Computed values

Al₅W in P6₃22, hexagonal, (10-10) surface plane, outermost layer a half-occupied layer of Al, subsurface WAl₃ by r2SCAN meta-GGA → directionally averaged tensile surface stress 0.9 N/m
GaN, Ag migration by the interstitial mechanism, wurtzite, charge +1 by HSE06 hybrid DFT (remark: this method missed its lab check) → migration energy barrier Em within the (0 0 1) plane 0.34 eV
Se₂Te in R-3m, rhombohedral by r²SCAN+rVV10 → energy cost of exfoliation per unit area (ΔE_exf) 20.0 meV Å⁻², energy cost per atom of exfoliating a layer 89 meV per atom, monolayer E_vac − E_VBM 5.73 eV
Cs₂O₁₃V₅ in I4mm, tetragonal, (101) surface plane, outermost layer a half-occupied layer of O, subsurface 2 O and V, from the bulk band edges by r²SCAN+U → E_vac − E_CBM 5.4 eV